Crystal; System; Functional; Remark; Log10 of the reaction probability per collision from the gas (300 °C, if the layer doesn't block it)
reaction MoHCp(CO)3* → MoHCp(CO)2* + CO* on Mo(110) precovered with 9.1 CO per nm²; 1.75 nm² cell; harmonic transition-state theory on r²SCAN+rVV10//rev-vdW-DF2; "the same calculation in rev-vdW-DF2 missed its lab check on clean surfaces' barriers; the saddle has no imaginary mode on a rigid slab; any barrier to entering the layer is left out; may be too fast, as any rise to the separated fragments isn't counted"; 0.0
dissociation of adsorbed HCOOH into adsorbed HCOO and H on O-precovered Ru(0001) (9.8 O atoms per nm²); 1.02 nm² cell; harmonic transition-state theory on rev-vdW-DF2; "this method missed its lab check on clean surfaces' barriers; any barrier to entering the layer is left out"; -1.7